Simulation summary

crystal & system & functional & remark & Al 2p3/2 XPS peak position on a binding-energy scale zeroed at the adsorbate-free surface's vacuum level and calibrated with one measured line [eV] \\
\hline
bare α-Al2O3(0001) & surface Al atom (bonded to 3 O, and to F of the adsorbate; 0.3 Å above the adsorbate-free surface's top heavy atom) beside intact adsorbed SiF4, coverage 0.73 per nm² & r2SCAN ΔSCF on r2SCAN+rVV10 geometries & its lab check passed, but had no case like this; partly dissociated, with a bond stretched by over 18%; its calibration, in a metal, may not carry over; a bond of the surface opens & 79.02 \\